| formula | space group | system | method | remark | result |
|---|---|---|---|---|---|
| lanthanum magnesium zinc nitride La2MgZnN | P4/mmm, no. 123 | - | DFT-HSE06 | - | frequency of the lowest Γ-point optical mode (negative values denote imaginary frequencies) -96.94 cm^-1 |
| YCo2SiSb | I4mm | - | DFT-PBEsol | - | frequency of the lowest Γ-point optical mode (negative values denote imaginary frequencies) 136.5 cm^-1 |
| ruthenium nickel silicide RuNi3Si8 | Pm-3m, no. 221 | - | DFT-r2SCAN | - | a 5.443 angstrom; ρ 5.169 g/cm3; mean NN distance 2.347 angstrom; minimum distance from Ru to its nearest neighbors 2.401 angstrom; maximum first-shell bond length around ruthenium 2.401 angstrom |
| MgK2H3F | Immm, no. 71 | -1% (001) biaxial strain | DD-PBE0 | - | calculated minimum direct band gap 6.747 eV |
| ordered Cd0.75Zn0.25S0.25Te0.75 | Amm2, no. 38 | - | DFT-r2SCAN | - | CBM effective mass 0.10 m_e |
| MgZn4SeTe4 | R3m | at 1 GPa | DFT-r2SCAN | without LO-TO splitting | highest phonon wavenumber at q = 0 (without LO–TO splitting) 304 cm^-1 |
| HfSnSi2O8 | I-4m2 | - | mBJ | - | orientationally averaged effective hole mass (harmonic average) 2.829 m_e |
| intermetallic IrAuIn2 | Pmmm, no. 47 | - | DFT-PBEsol | - | isotropic aggregate VS 1.093 km/s; ΘD (elastic) 141.5 K |